DFT results

gaseous Hf(NMe2)3(SMe), name: tris(dimethylamido)(methanethiolato)hafnium; ωB97X-D3(BJ); Hirshfeld atomic charge of Hf 0.64 e; lowest net charge (Hirshfeld) on an individual dimethylamide ligand -0.14 e; highest charge on one dimethylamino ligand from Hirshfeld population analysis -0.11 e; total Hirshfeld charge on the methanethiolato ligand -0.24 e
Ru substituting for Cu at the Σ5 (310)[001] symmetric tilt grain boundary in θ-CuAl2, 2.2 solute atoms per nm²; r2SCAN + Landauer transport (remark: this method missed its lab check on pure metals' clean boundaries; may include another fault beside the boundary; the solute hardly binds there; the solute's site lies off the boundary plane; may not be converged); increase in resistance-area product over the clean boundary 0.221 fΩ m²; resistance-area product 0.724 fΩ m²; mean electron reflection probability 40.0 %; G/A (Landauer) 0.5534 ×10¹⁵ S/m²
aluminum nitride, magnesium–silicon defect pair (MgAl–SiAl), charge +1, spin 1/2, about C1 symmetry, nucleus: Al with 4 N at 1.86 to 1.91 Å, 1.9 Å from the atom with the most spin; DFT-HSE06 (remark: the isotropic part lacks core polarization); smallest-magnitude principal value of the ²⁷Al hyperfine tensor -25.3 MHz; aluminum-27 A-tensor principal value ranked second by magnitude -28.6 MHz; principal ²⁷Al hyperfine coupling of largest magnitude -29.6 MHz
magnesium oxide, nitrogen–nitrogen defect pair (NO–NO), q = +2, D2h; RPBE at r2SCAN's lattice; N–N bond length at the defect 1.323 Å
hafnium silicate in No. 141, phosphorus–yttrium defect pair (PSi–YHf), lowest-energy structure taken separately for each charge; HSEsol (remark: not checked against measurements); defect relaxation volume in charge state +1 at EF = E_VBM 6.9 Å3; relaxation volume at charge +1, Fermi level at the bottom of the conduction band 10.5 Å3
cuprite (copper(I) oxide), magnesium–magnesium defect pair (MgCu–MgCu), in the q = +2 charge state; DFT-r2SCAN; atoms-in-molecules (AIM) charge of one copper atom 5.7 Å from the defect's center 0.58 e
zinc-blende silicon carbide, lead-for-carbon substitution (PbC), q = +3, spin state 2S = 3; HSE06 (partly with r2SCAN force constants) + T-matrix (remark: not checked against measurements; the defect's scattering is probably a little low; a charged defect's resonance can depend on the cell's size; leaves out scattering by the defect's spin or reorientation; from a small supercell, whose images affect the defect strongly); lowest-lying phonon scattering resonance frequency, phase-shift derived, sharp or broad 2.4 THz
H-substituted rutile GeO2 (P42/mnm) ([H] = 1.5×10²¹ cm⁻³, 2.08% of O sites), periodically repeated neutral dopants, lattice constants fixed at the undoped r2SCAN values, no SOC; HSE06 on r2SCAN geometries (remark: this method missed its lab check; the mass is rough, as the band is strongly mixed); electron optical effective mass 0.730 mₑ; unscreened plasma energy ħω_p 1.68 eV
[Ce(NO2)(H2O)7]²⁺(aq), distorted capped square antiprismatic, doublet, ligand bound by 2 O; ligand, in any protonation state: nitrite; ωB97M-V/SMD//B3LYP-D4 with no outer waters; highest occupied MO energy -9.246 eV; LUMO level (possibly a diffuse orbital) 0.288 eV; ΔE_solv (continuum model) -966.9 kJ/mol; electric dipole moment with respect to the center of mass 11.14 D
a-In–Ga–Zn–O with cation ratio In:Ga:Zn = 3:1:1, In atom (bonded to 5 O; to 6 O without the defect; 2.33 Å from the defect) at an O vacancy holding one H (charge -1; as H on metal; the missing O was bonded to 3 In and 1 Ga; nearest metals Ga at 1.6 Å, In at 1.8 Å, In at 2.3 Å, In at 2.7 Å and In at 3.4 Å); DFT-r2SCAN (remark: such values missed their lab check, which had only other elements; a learned potential made the glass; metals trap two of the electrons, and in HSE06 such forms are almost never as stable as charge +1); C_Q (e²qQ/h) of ¹¹⁵In -130 MHz; asymmetry parameter of the nuclear quadrupole interaction 0.54
bare β-Ga2O3(010), surface Ga atom (bonded to 3 O, and to C of the adsorbate; 0.1 Å above the adsorbate-free surface's top heavy atom) beside reacted ZnEt2 (split into C2H5Zn (on Ga and O) and C2H5 (on Ga)), coverage 0.73 per nm²; r2SCAN ΔSCF on r2SCAN+rVV10 geometries (remark: its lab check passed, but had no case like this; the surface is metastable, as it has a lower form; other products may be lower); Ga 2p3/2 relative binding energy (substrate line set to zero) -0.45 eV; Ga 2p3/2 XPS shift due to initial-state effects, measured from the substrate's own peak -0.25 eV; Ga 2p3/2 core-level shift from the substrate line (final-state part only) -0.20 eV
bare RuAl(110), ordered monolayer of the thiol C6HF5S (R-SH → RS* + ½ H2, R = pentafluorophenyl), 2.66 molecules per nm², 1 per cell; optB88-vdW on rev-vdW-DF2 geometries (remark: not checked against measurements; r2SCAN+rVV10's magnetism here may be an artefact; a packing with broken molecules is lower, so the layer may not last); average reaction energy per adsorbate (uncoated surface and gas as reference, negative = favourable) -2.38 eV